Formula, Space group, Method, Remark, Result, lab value
monoclinic BiNb2O7, Pc, r²SCAN+rVV10, -, formation energy per atom -2.39 eV/atom, -
ScZr8Co9Ni3Sn9, P31m, DFT-r2SCAN, -, site magnetic moment (max.) 1.36 μ_B; FM stabilisation energy against the most favourable competing order -20 meV per magnetic atom, -
tetragonal Rb2FeAl3, P4/nmm, DFT-r2SCAN, -, theoretical density 2.44 g cm⁻³; energy above the convex hull of competing phases 184 meV/atom; cohesive energy per atom 2.79 eV/atom; density of states at the Fermi level 0.50 per eV per atom, -
trigonal Mg3Co2Ru, P-3m1, DFT-PBEsol, -, calculated band gap 0.00 eV, -
tetragonal Lu2Ta3ReRu8OsSn5(0 0 1), I-4m2, DFT-r2SCAN, -, surface energy per unit area 2.12 J/m2, -
ZrTi2Ni3As, P4/nmm, DFT-r2SCAN, -, formation energy per atom -0.58 eV/atom, -
LiYF4, I41/a, DFT-r2SCAN, -, G-modulus 34 GPa; tensile modulus 90 GPa, "shear modulus 32 GPa, Young's modulus 75 GPa"
orthorhombic CsK2LiGe2Si2(0 0 1), Pnma, DFT-r2SCAN, -, surface energy per unit area 0.24 J/m2, -
SrBeO2, P3121, derived from the RPA on formation and cohesion (on r²SCAN's orbitals), -, E_form(RPA) normalised by the number of O atoms -6.03 eV, -
CrSb2O4, P42/mbc, DFT-r2SCAN, -, theoretical density 6.07 g cm⁻³; energy above the convex hull of competing phases 113 meV/atom; cohesive energy per atom 4.44 eV/atom; density of states at the Fermi level 0.16 per eV per atom, -
tetragonal CoNiB(3 1 0), P4/mbm, DFT-r2SCAN, -, surface energy per unit area 2.81 J/m2, -
triclinic Pb3YbSn2S8(1 1 0), P1, r²SCAN+rVV10, may be polar, surface energy per unit area 0.38 J/m2, -